First-principles data

- CrCl3 in C2/m, sheet, 2 layers: DFT-HSE06 net magnetic moment μ 0.8 Bohr magnetons per atom
- hcp Co in P63/mmc, (0001) facet, 6.0 Å film: DFT (LDA) net magnetic moment μ 1.6 Bohr magnetons per atom
- TiIn in P-6m2: DFT-r2SCAN net magnetic moment μ 0.6 Bohr magnetons per atom
- TiVO4 in I-4m2, (100) facet, 7.5 Å film: DFT-PBEsol net magnetic moment μ 0.1 Bohr magnetons per atom